Simulation summary

We ran transition-state theory on rev-vdW-DF2//r²SCAN+rVV10 (no better than guessing on published processes) on the initial uptake of bis(cyclopentadienyl)ruthenium after the inhibitor 3-hexyne (100 Pa; a full layer wherever it stays) on bare TiN(100) versus amorphous Si3N4 with 4.3 NH2 and 4.3 NH per nm² (precursor at 10 Pa) (remark: this method missed its lab check on sticking probabilities; first steps on ideal surfaces, not a film's selectivity; one patch of a glass that a learned potential made; the slab has a lower form; this approach missed its lab check on selectivity; uptake on TiN(100) is rough) and found that its decimal log of the ratio of uptake rates on TiN(100) and on Si₃N₄ at 350 °C is -4.5.

We ran PBE0-D3(BJ)//ωB97X-D3(BJ) on gaseous Re(O)Me (name: methyloxorhenium) and found that its electronic energy of the S = 2 state relative to the S = 1 state is 0.07 eV.

We ran r²SCAN+rVV10 on the reaction P=O + H2O → P(OH)-OH of one molecule with one P=O bond in borophosphosilicate glass with three B and two P to 14 Si (modelled as Si28B6P4O75) (at one 1.45 Å bond picked as typical, with the attacked P bonded to O at 1.45, O at 1.56, O at 1.57 and O at 1.61 Å, and the double bond's O to 1 P, in the product) (remark: the glass is a bond-switching model) and found that its distance from the attacked P to the double bond's O is 1.60 Å, its distance of the molecule's oxygen atom from the attacked phosphorus atom is 1.64 Å, its distance of the transferred hydrogen atom from the molecule's oxygen atom is 2.04 Å and its distance from the double bond's O to the transferred H is 0.98 Å.

When the reactant complex of the gas-phase oxidative addition Ru(dmbd)(CO)2 + SiH2Cl2 → RuH(SiHCl2)(dmbd)(CO)2 (singlet; dmbd: 2,3-dimethylbutadiene) is calculated with r²SCAN-D4//ωB97X-D3(BJ) (remark: not checked against measurements), the relative enthalpy ΔH at 298 K (isolated reactants taken as zero) is -54.2 kJ mol⁻¹.

We ran HSE06 at r²SCAN's lattice on substitutional C on the O site in alpha-Al₂O₃ (R-3c) (charge +3, C1 symmetry, local vibrational mode: the highest of 2) (remark: its lab check passed, but had no case like this) and found that its harmonic frequency is 1092 cm-1.

We ran RPBE//r²SCAN+rVV10 on an inhibitor layer of acetylacetone (enol) (bound by Hacac → C5H7O2* + ½ H2) on clean Mo(110) (1.54 nm² cell) (remark: r2SCAN+rVV10 missed its lab check on layers' densities and losses; this form may be reached only by further steps) and found that its reaction energy per molecule for raising the grafting density from 0 to 0.7 nm⁻² is -1.15 eV, its reaction energy per molecule for raising the grafting density from 0.7 to 1.3 nm⁻² is -1.10 eV, its reaction energy per molecule for raising the grafting density from 1.3 to 2 nm⁻² is -0.92 eV, its reaction energy per molecule for raising the grafting density from 2 to 2.6 nm⁻² is 0.03 eV, its reaction energy per molecule for raising the grafting density from 2.6 to 3.3 nm⁻² is 1.23 eV and its reaction energy per molecule for raising the grafting density from 3.3 to 3.9 nm⁻² is 1.95 eV.

We ran ωB97M-V//r²SCAN+rVV10 on H₂O on a free-standing WS₂ monolayer (coverage 0.72 per nm², intact) (remark: not checked against measurements) and found that its adsorption energy, defined as E(adsorbate/surface) − E(surface) − E(free adsorbate) is -0.14 eV.

We ran r²SCAN-D4/SMD//B3LYP-D4 on Si-N bond breaking by H2O (aqueous, Si3N4 cluster model Si(NH₂)₂F-NHSiH₃) (3 further explicit waters, in pure water, associative path) (remark: this method missed its lab check; ωB97M-V's Si-N barriers are far below those from measured etch rates) and found that its activation free energy at 25 °C (largest rise from the reactants or any earlier minimum) is 42.6 kJ mol⁻¹ and its lg(k/s⁻¹) per bond from Eyring theory in pure H2O at 25 °C is 5.3.

We ran HSE06 on r²SCAN geometries on interstitial Cu in amorphous Hf₂Si₂O₅N₂ (charge +1, mean over cells) (remark: not checked against measurements; a learned potential made the glass) and found that its activation barrier for moving 10 Å from the ground-state site is 1.49 eV.

When an O atom (bonded to 4 In; 3.05 Å from the defect) at an O vacancy (charge +2; the missing O was bonded to 3 In; nearest metals In at 2.5 Å, In at 2.9 Å, In at 3.2 Å, In at 3.6 Å and In at 3.8 Å) in amorphous In2O3 is calculated with HSE06 on r²SCAN geometries (remark: such values missed their lab check; a learned potential made the glass; includes a lasting rearrangement of the glass), the ¹⁷O C_Q is 2.82 MHz.

We ran LDA on r²SCAN+rVV10 geometries on a free-standing (100) film of 8 cation layers cut from polar orthorhombic (Pca21) HfO2 (polar axis c, with 2 × (O replaced by 2 F) on each face per 25 Å² cell) (remark: not checked against measurements) and found that its surface energy per unit area (mean of both faces, relative to the crystal and free HF and H2O at 0 K) is -1.15 J/m2, its formation energy relative to bulk monoclinic P21/c and gas-phase HF and H₂O at 0 K is -177.7 meV per cation, its total energy of the corresponding bulk phase relative to the bulk m-phase (P21/c) is 48.6 meV per cation, its oxygen-to-fluorine substitution energy of the bare film per O replaced by 2 F (reactant HF, byproduct H₂O, negative if favorable) is -2.415 eV and its magnitude of the vacuum potential step across the slab is 0.00 eV.

When the aqueous cleavage of the Si-O bond of Si(OH)2-O in the ring Si(OH)2O(SiH2O)2 (a cluster model of strained SiO2) by HF with H3O⁺ (3 further explicit waters, etchant at 1 mol/L, its parts already together, associative path) is calculated with ωB97M-V/SMD//B3LYP-D4 (remark: this method missed its lab check; the change with temperature is unreliable), the activation free energy at 80 °C (largest rise from the reactants or any earlier minimum) is 73.4 kJ mol⁻¹ and the lg(k/s⁻¹) per bond from Eyring theory at 80 °C and c(preassociated etchant) = 1 mol/L is 2.0.

We ran binary-encounter-Bethe (BEB) theory on Hartree-Fock orbitals with an ωB97M-V threshold on gaseous ReO2(OMe) (name: methoxodioxorhenium) (remark: not checked against measurements; Hartree-Fock's electronic state may differ from DFT's) and found that its maximum of the total ionization cross section σ_ion(E) for electron collisions is 10.6 Å² and its E(σ_max) for electron-impact ionization is 91 eV.

We ran RPBE + defect scattering theory on off-center O on the Ru site in Ru2 Si1 (Pnma) (the 4c Ru site whose nearest neighbor is Si at 2.45 Å) (remark: not checked against measurements) and found that its direction-averaged residual resistivity per atomic percent in the dilute limit is 35.7 μΩ cm per at.%.

When H2S adsorbed on bare Ti(0001) (coverage 0.84 per nm², intact) is calculated with r²SCAN+rVV10 (remark: the slab's magnetism is unchecked; the slab's magnetism is probably much exaggerated; at best metastable, as a reacted form is lower in r2SCAN+rVV10), the closest bonding distance of adsorbate S to surface Ti is 2.47 Å and the largest S-H bond length change, adsorbed minus free molecule is 0.033 Å.

When an H atom (neighbours Ga at 1.56 Å (which has 3 O); nearest O at 2.65 and 2.73 Å) at interstitial H (charge -1; as H on metal; nearest metals Ga at 1.6 Å, Zn at 2.4 Å, Ga at 3.3 Å, Zn at 3.4 Å and Zn at 3.5 Å) in amorphous InGaZnO₄ with a low mass density of 4.75 g cm⁻³ is calculated with DFT-r2SCAN (remark: such values missed their lab check, which had only other elements; a learned potential made the glass; usually not the lowest form at this charge), the ²H quadrupole coupling constant C_Q is 0.069 MHz and the η (EFG) is 0.10.

When bis(ethylcyclopentadienyl)ruthenium adsorbed on a full inhibitor layer of hexanethiol (bound by HexSH → C6H13S* + ½ H2; 5.7 per nm²), less one molecule per cell, on clean Ru(0001) (1.57 nm² cell) is calculated with r²SCAN+rVV10, the interatomic distance of the closest molecule–inhibitor hydrogen–hydrogen pair is 2.09 Å, the h(Ru) of the precursor above the uppermost heavy atom of the unperturbed layer is 2.0 Å and the net Bader charge of the adsorbed molecule is 0.01 e.

We ran RPBE//r²SCAN+rVV10 on the etch step *CuF + *F → CuF2(g) (the Cu is an adatom, and takes F from the terrace) on Cu(100) with 3.9 F per nm² on its terrace (1.01 nm² cell) (remark: not checked against measurements; a higher saddle may lie on the way; the open-shell product is less sure) and found that its overall energy barrier, desorption included (largest energy rise from any state to any later state) is 2.13 eV.

When the reaction [C2H5O]* + MoCl5 → Cl* + [C2H5O]MoCl4 at a full inhibitor layer of ethanol (bound by EtOH + OH* → C2H5O* + H2O; 4.7 per nm²), less one molecule per cell, on amorphous Ta2O5 with 4.7 OH per nm² (1.27 nm² cell, gas at 10 Pa) is calculated with transition-state theory on r²SCAN+rVV10 (remark: not checked against measurements; in the adsorbed product the ligand only bridges to the surface; one patch of a glass that a learned potential made; the separated products may be too high; the slab has a lower form; with estimated vibrations), the Ea,des of the gaseous product at 400 °C (Arrhenius) is 0.85 eV, the log10 of the pre-exponential of the product desorption step in s⁻¹ at 400 °C is 18.4 and the log10 of the rate coefficient for desorption of the gaseous product in s⁻¹ at 400 °C is 12.0.

When Al(CH₃)₂ClI on Al-terminated Al₃Ti(110) is calculated with rev-vdW-DF2 (remark: this method missed its lab check), the formation energy referenced to solid Al and gas-phase CH₄, HCl, HI and H₂ is -2.46 eV.

We ran r²SCAN+rVV10 on the reaction Si-CH3 + H2O → Si-OH + CH4 of one molecule with one Si-CH3 bond in porous organosilicate glass (SiCOH) with two methyl groups to three Si (modelled as Si27C18O45H54) (at one 1.84 Å bond picked as typical, with the attacked Si bonded to 3 O and 1 C, and the leaving C to 3 H and 1 Si at angles of 111°, 111° and 111° to the bond) (remark: barely checked against measurements; the glass is a bond-switching model; probably about 0.2 eV too low, to judge by coupled cluster on molecules) and found that its reaction barrier measured from the free molecule and the empty glass is 1.83 eV and its reaction barrier measured from the molecule's most stable state beside the bond is 2.29 eV.

We ran r²SCAN+rVV10 on rescaled r²SCAN geometries on a neutral vacancy on the O sublattice in O2 Ru1 (P4₂/mnm) (removed O referred to the pure element) (remark: not checked against measurements; run without spin, though r2SCAN would give the crystal moments) and found that its formation energy E_f is 4.15 eV.

When an interstitial Ca atom in diamond cubic Si (Fd-3m) (charge +1, spin 1/2, about C3v symmetry, nucleus: Si with 4 Si at 2.34 to 2.50 Å and 1 Ca at 2.83 Å, 2.83 Å from the atom with the most spin, mean of 3 alike) is calculated with DFT-HSE06 (remark: probably depends on the cell's size; the isotropic part lacks core polarization), the weakest principal silicon-29 hyperfine coupling is 2.90 MHz, the ²⁹Si hyperfine parameter A2 (principal values ordered by magnitude) is 3.02 MHz and the largest-magnitude principal component of A(²⁹Si) is -9.21 MHz.

We ran r²SCAN-D4//ωB97X-D3(BJ) on the gas-phase dissociative electron attachment e⁻ + HfEtCl2 → HfCl2 + C2H5⁻ (remark: not checked against measurements) and found that its Eth (thermochemical, 0 K) is 3.38 eV.

We ran B2GP-PLYP-D3(BJ)//ωB97X-D3(BJ) on the dissociative (e,2e) ionization of gas-phase Nb(NH₂)₅ to NH₂⁺ and neutral Nb(NH₂)₄ (remark: not checked against measurements) and found that its Eth (thermochemical, 0 K) is 13.92 eV.

We ran HSE06 on r²SCAN geometries on an O atom (bonded to 1 In, 1 Ga and 2 Zn; 2.42 Å from the defect) at interstitial H (charge -1; as H on metal; nearest metals Zn at 1.6 Å, Zn at 1.7 Å, Ga at 2.3 Å, Zn at 2.8 Å and In at 3.1 Å) in amorphous In-Ga-Zn-O (In:Ga:Zn = 1:3:6) (remark: such values missed their lab check; a learned potential made the glass; usually not the lowest form at this charge) and found that its ¹⁷O C_Q is -2.78 MHz.

We ran r²SCAN+rVV10 on the reaction O-WCl4* + GeH4 → O-WHCl3* + GeH3Cl (ligand swap with a co-reactant; following O-H* + WCl5 → O-WCl4* + HCl; the grafted W is bonded to one O and one OH of the surface) on SiO₂(101) surface (α-cristobalite) bearing 4.9 OH/nm² as single silanols (1.63 nm² cell) and found that its r(W-H), bond formed, in the product geometry is 1.68 Å.

When the reaction Si-O + H2O → Si-OH + H-O of one molecule with one Si-O bond in organosilica glass (SiCOH) with equimolar CH3 and Si (model composition Si₂₂C₂₂O₃₃H₆₆) (at one 1.63 Å bond picked as typical, with the attacked Si bonded to 3 O and 1 C, and the leaving O to 2 Si at an angle of 148° to the bond) is calculated with rev-vdW-DF2 on r²SCAN+rVV10 geometries (remark: not checked against measurements; the glass is a bond-switching model), the energy of the molecular precursor state relative to the gas-phase molecule plus the empty glass is -0.19 eV.

We ran RPBE on r²SCAN geometries on W diffusion via vacancies in Mo1 N1 (Pnma) (on Mo's site, paired with a vacancy of Mo, axes b < c < a, rich limits set by the pure elements or spontaneous vacancies, ignoring other compounds) (remark: the same calculation in r2SCAN missed its lab check; the perfect host can distort, which makes this less sure; diffusion in real samples may be far faster) and found that its Mo-rich activation energy for diffusion via equilibrium vacancies is 3.11 eV and its N-rich activation energy for diffusion via equilibrium vacancies is 2.67 eV.

We ran harmonic transition-state theory on r²SCAN+rVV10//rev-vdW-DF2 on PH_ads → H_ads + P_ads on CoSi(100), Co/Si-terminated (remark: the same calculation in rev-vdW-DF2 missed its lab check on barriers; the slab's lower magnetic state isn't used) and found that its decadic logarithm of the forward rate coefficient in s⁻¹ at 200 °C is 12.9, its decadic logarithm of the forward rate coefficient in s⁻¹ at 300 °C is 12.9, its decadic logarithm of the forward rate coefficient in s⁻¹ at 400 °C is 13.0 and its log10 of the reverse reaction rate per site in s⁻¹ at unit coverages and 300 °C is 12.5.

When an O atom (neighbours Ga at 1.88 Å (which has 4 O), In at 2.06 Å (5 O), Ga at 2.17 Å (4 O); 2.84 Å from the defect) at an O vacancy holding one H (charge +1; as H on metal; the missing O was bonded to 1 In and 2 Ga; nearest metals Ga at 1.8 Å, Ga at 2.2 Å, In at 2.5 Å, Ga at 2.8 Å and In at 3.6 Å) in amorphous In-Ga mixed oxide with a molar In-to-Ga ratio of 1:1 is calculated with r²SCAN ΔSCF (remark: not checked against measurements; a learned potential made the glass; without the cell's charged background, about 0.2 eV higher per unit of positive charge), the O 1s binding energy relative to the average for oxygen in the defect-free film is -0.25 eV.

We ran DFT-r2SCAN on slip by 1/3[1-100] on (0001) in Os (P63/mmc) (under 2% compressive biaxial strain in the plane) (remark: not checked against measurements) and found that its γ_usf with in-plane atomic positions held fixed and relaxation along the plane normal is 1319 mJ/m², its normalised shear displacement at the peak of the γ-line, out-of-plane relaxation only is 0.54, its τ_max (relaxed only along the normal) is 25.63 GPa and its generalized stacking fault energy (GSFE) at the end of the slip path, relaxed only normal to the fault plane is 728 mJ/m².